Simulation summary

Compound; Space group; System; Functional; Remark; net magnetization [μ_B/atom]
orthorhombic Fe3SiO; Cmcm; -; r²SCAN; -; 1.71
rhombohedral Fe4CoAl2; R-3m; external pressure of 4 GPa; GGA-PBEsol; -; 1.04
SmSF; P4/nmm; at 8 GPa; GGA-PBEsol; -; 1.67
TiCoNi2; P4/mmm; +1% biaxial strain in the (001) plane; GGA-PBEsol; -; 0.18
monoclinic CrGaSe3; P21/m; moments aligned ferromagnetically; r2SCAN+rVV10; -; 0.60
Co2Pt; C2/m; spins up-down-up-down; LDA; -; 0.00
orthorhombic AgFeSnSe4; Imma; biaxially strained by +2% in the (001) plane; GGA-PBEsol; -; 0.14
monoclinic Sn2Cr3S8; C2/m; lattice parameters set to Sn2Cr3Se8 values; HSE06; -; 0.62
monoclinic MnCo4Pt; P2/m; -; r²SCAN; -; 1.86
tetragonal UCd; P4/mmm; -; PBEsol+SOC; -; 0.68
monoclinic MnTaSe3; P21/m; -; HSE06; -; 0.00
MnAl2Ga; P63/mmc; spins up-up-down-down; GGA-PBEsol; -; 0.00
orthorhombic ZnFeO2; Pmmm; -; PBEsol+SOC; -; 0.00
monoclinic Cs2PuO2Cl4; C2/m; -; GGA-PBEsol; -; 0.22
hexagonal BaMnCO3F2; P63/m; moments aligned ferromagnetically; TASK; -; 0.62
monoclinic CrPTe3; C2/m; +2% (001) biaxial strain, out-of-plane dimension fixed; LDA; -; 0.54
NpS; Fm-3m; +2.4% biaxial strain in the (001) plane, other dimensions held; GGA-PBEsol; -; 1.96
SmSI; R-3m; -; LDA (VWN); -; 1.67
rhombohedral Fe6ZnSi; R-3m; -; r²SCAN; -; 1.84
NiIn2O4; Fd-3m; spins ferromagnetic; GGA-PBEsol; -; 0.29
orthorhombic Na2FeH4; Fmmm; parallel spin alignment; SOGGA; -; 0.14
orthorhombic TaTiMn4B2; Amm2; -; GGA-PBEsol; -; 0.12
CrHgO2; R-3m; spins up-up-down-down; r²SCAN; -; 0.00
cubic FeAu2Ga; Fm-3m; -; GGA-PBEsol; not the ground state; 0.75
AcRuCoO6; P-31m; -; optPBE-vdW; -; 0.11
orthorhombic Rh3Co2; Cmmm; -; GGA-PBEsol; -; 0.87
cubic VGa4; Im-3m; -; LDA; -; 0.07
Sc4TiSe3; Cmmm; -; LDA; not the ground state; 0.38
rhombohedral Co3Al2Se6; R3; parallel spin alignment; HSE06; -; 0.82
rhombohedral GdCuO2; R-3m; -; SOGGA11; -; 1.75
trigonal ZrV2Se4Te2; P3m1; opposite spins on successive (10-10) layers; r2SCAN+rVV10; -; 0.00
rhombohedral PuB2C; R-3m; biaxially strained by +4.5% in the (10-10) plane; GGA-PBEsol; -; 1.20